First-principles data

crystal; space group; case; method; remark; result
α-alumina; R-3c; H–La complex (H(i)–La(Al)), charge -1, C1 symmetry, local vibrational mode: the highest of 3; DFT-r2SCAN; -; "share of the mode's kinetic energy (on the defect's H) 0.97; angle of the motion from the c axis (for the defect's H) 12 degrees"
tetragonal zirconium trialuminide; I4/mmm; Al_Zr–V_Zr defect complex, Strukturbericht D0_23; DFT-PBEsol; not checked against measurements; binding energy (positive if they attract) (Zr vacancy and Al on Zr's site) 0.08 eV
fluorinated monoclinic ZrO2(-111), with 18.0 F per nm²; -; reaction Zr(py)* + pyridine(g) → Zr(py)2* (py = pyridine) at a top Zr atom (originally bonded to already come out onto the surface, 6.4 Å from its site, and has 6 F), in a rebuilt form of the surface, 1.33 nm² cell; RPBE//r2SCAN+rVV10; "not checked against measurements; crowded by its periodic images; includes a rearrangement of the surface; the surface has many rebuilt forms, and lower ones may exist; the surface is metastable, as it has a lower form"; reaction energy of the ligand's uptake -0.45 eV
Si(001)-(2×1):H surface, apart from the reacting sites; -; "reaction SiH2Cl* → SiH* + HCl(g) (elimination from an adsorbed fragment; the group's Cl leaves with one of its own H atoms) at the two atoms of one dimer (Si-SiH2Cl and Si-H), in-plane supercell area 2.36 nm²"; r2SCAN+rVV10; -; "Cl-H distance at the transition state (a bond that the reaction forms) 1.49 Å; Si-Cl distance at the transition state (a bond that the reaction breaks) 2.76 Å; Si-H distance at the transition state (a bond that the reaction breaks) 1.72 Å; lower bound on the transition state's imaginary frequency 374 cm-1"
reaction Al(N(CH3)2)2(CH3O)* → Al(N(CH3)2)(CH3O)* + N(CH3)2* on Al-terminated Al3Ta(110); -; -; r2SCAN+rVV10//rev-vdW-DF2; the same calculation in rev-vdW-DF2 missed its lab check; "activation barrier from the adsorbed reactant 1.01 eV; energy of the transition state relative to the gas-phase reactant -2.66 eV"
trigonal ditantalum nitride; P-3m1; aluminum atoms randomly occupying tantalum lattice sites, 6.1 defects per 100 lattice sites, i.e. 9% of the Ta sublattice; DFT-PBEsol; -; "density 14.8 g/cm³; volume change from the perfect crystal with as many sites (uncertain by 0.5 points or more) -1.6 %"
H-covered Ge(001)-(2×1) with one P atom as the other half of the first atom's dimer; -; reaction H* + H* → H2(g) (recombinative desorption) at neighbouring atoms of two dimers in one row (Ge-H and Ge-H), no hydrogen adsorbed on phosphorus, 2.56 nm^2 supercell; transition-state theory on r2SCAN+rVV10; this method missed its lab check on barriers; "log10 of the rate constant of crossing the barrier in s⁻¹ (300 °C) -0.6; log10 of the rate constant of crossing the barrier in s⁻¹ (400 °C) 1.4; log10 of the rate constant of crossing the barrier in s⁻¹ (500 °C) 3.0"
low-density a-InGaZnO4 model with ρ = 4.75 g·cm⁻³; -; "Ga atom (bonded to 4 O; 3.29 Å from the defect) at an O vacancy holding two H (charge +2; as one H on metal and a hydroxyl; the missing O was bonded to 2 In and 1 Ga; nearest metals Ga at 1.7 Å, In at 2.0 Å, In at 2.4 Å, Ga at 3.3 Å and Zn at 3.8 Å)"; DFT-r2SCAN; "not checked against measurements; a learned potential made the glass; without the cell's charged background, about 0.2 eV higher per unit of positive charge; with the core hole its sign may differ"; "initial-state Ga 1s binding-energy shift (relative to its element's mean in the defect-free film) 0.45 eV; initial-state Ga 1s binding-energy shift (relative to the same atom without the defect) -0.01 eV"
reaction GaCl2(NH3)(g) + e⁻ → GaCl2⁺(g) + NH3(g) + 2e⁻; -; -; CCSD(T)//ωB97X-D3(BJ); not checked against measurements; thermochemical threshold energy at 0 K 9.06 eV
pristine p(2×2)-reconstructed Ge(100) with buckled dimers; -; "O atom (bonded to C, and to Ge of the surface; accepting an H bond from O) of intact adsorbed acetylacetone (enol), adsorbate coverage of 0.78 per nm²"; r2SCAN on r2SCAN+rVV10 geometries; -; "Bader charge of O (ground state) -1.22 e; Bader charge of O (with the core hole, counting its charge) -0.74 e; adsorbate's gain of Bader electrons with the core hole (which overstates the charge transfer) 0.35"
gas-phase reaction TaI5 + H2S → TaI4(SH) + HI; -; -; CCSD(T)//PBE0-D3(BJ); "not checked against measurements; the barrier from the reactants' complex may be much higher"; activation enthalpy at 298 K (one step, from separated reactants) 23.5 kJ/mol
AlH(CH3)Cl on the Al-terminated (110) surface of Al3Ti; -; -; detailed balance with unit sticking on optB88-vdW//rev-vdW-DF2; "the same calculation in rev-vdW-DF2 missed its lab check on binding energies; some starts fell apart, so it may be short-lived"; "log10 of the desorption rate constant in s⁻¹ (200 °C) -0.5; log10 of the desorption rate constant in s⁻¹ (300 °C) 2.6; log10 of the desorption rate constant in s⁻¹ (400 °C) 4.8"
bare amorphous HfO2 surface; -; top Hf atom (originally bonded to 5 O) carrying 2 acac (the surface has 2 H on its O atoms), 1.19 nm² slab cell; r2SCAN+rVV10; "a state may be metastable; crowded by its periodic images; one patch of a glass that a learned potential made"; "Bader charge of the Hf atom 2.77 e; total Bader charge of the ligands -1.45 e; outward displacement of the Hf atom 0.31 Å; length of the Hf atom's shortest bond to the surface 2.07 Å; number of the Hf atom's remaining bonds to the surface 5"
isolated neutral Al–Ca atom pair; -; zero of energy at infinitely separated atoms, lowest electronic state obtained; scalar-relativistic r2SCAN; not checked against measurements; "interaction energy (0.15 Å apart) 9319.2 eV; interaction energy (0.2 Å apart) 5355.9 eV; interaction energy (0.25 Å apart) 3367.3 eV; interaction energy (0.3 Å apart) 2289.6 eV; interaction energy (0.35 Å apart) 1652.5 eV; interaction energy (0.4 Å apart) 1183.3 eV"
reaction Ru(cyclo[C(CHCH3)CHCHCHCH])(dmpd)* → Ru(dmpd)* + cyclo[C(CHCH3)CHCHCHCH]* on Ru(0001); -; dmpd: 2,4-dimethylpentadienyl; r2SCAN+rVV10//rev-vdW-DF2; "the same calculation in rev-vdW-DF2 missed its lab check; the barrier may be far too high, as the path may not begin at the reactant's lowest pose"; activation barrier from the adsorbed reactant 0.87 eV
gallium nitride; -; F–Mg complex (F(i)–Mg(Ga)), q = -2; DFT-r2SCAN; such values missed their lab check, which had only other elements; "initial-state Ga 2p binding-energy shift from the perfect crystal (mean over 2 atoms 2.4 Å from the defect's centre) -1.12 eV; initial-state Ga 2p binding-energy shift from the perfect crystal (mean over 2 atoms 2.7 Å from the defect's centre) -0.84 eV; initial-state Ga 2p binding-energy shift from the perfect crystal (one atom 3.4 Å from the defect's centre) -0.93 eV; initial-state Ga 2p binding-energy shift from the perfect crystal (one atom 3.5 Å from the defect's centre) -0.65 eV; initial-state Ga 2p binding-energy shift from the perfect crystal (one atom 4.0 Å from the defect's centre) -0.73 eV"